Simulation summary

* a free-standing (001) film of 6 cation layers cut from antipolar orthorhombic (Pbca) HfO2, indexed on a 10.0 × 5.2 × 5.0 Å cell, at +3% biaxial strain, bare: r2SCAN+rVV10 (remark: not checked against measurements) bulk in-plane stress parallel to the 5.37 Å cell axis at the film's strain (negative if compressive) 15.28 GPa, σ<sub>yy</sub> of the identically strained bulk (in-plane y ⊥ 5.37 Å lattice vector, tensile > 0) 13.86 GPa, absolute value of the bulk shear stress τ<sub>xy</sub> at the film's strain (x along the 5.37 Å lattice vector, z along the film normal) 0.01 GPa, tensile surface stress along the 5.37 Å in-plane lattice vector (compression negative) -4.31 N/m, surface stress ⊥ 5.37 Å cell edge (+ tensile, − compressive) -4.35 N/m, surface shear stress magnitude along the 5.37 Å cell vector 0.01 N/m